First-principles data

crystal & space group & case & theory & remark & isotropic ²⁹Si hyperfine coupling a [MHz] & axial ²⁹Si hyperfine coupling b (A∥ = a + 2b) [MHz] \\
\hline
Si (silicon) & - & interstitial Li atom adjacent to a substitutional Pt impurity (Li(i)–Pt(Si)), charge 0, spin 1/2, about C1 symmetry, nucleus: Si with 4 Si at 2.35 to 2.36 Å, 3.86 Å from the atom with the most spin, mean of 2 alike & PBEsol on HSE06 geometries & the ground state is unsure; the isotropic part lacks core polarization & -19.4 & -2.89 \\
4H-SiC & P63mc & B on Si's site next to F on C's site, 4H polytype, charge +1, spin 1/2, on the hexagonal site of Si and the quasi-cubic site of C, about C1 symmetry, nucleus: Si with 1 F at 1.83 Å and 3 C at 1.83 to 1.85 Å, 3.47 Å from the atom with the most spin & r2SCAN on HSE06 geometries & this charge is never the stable one; the isotropic part lacks core polarization & -13.6 & -5.24 \\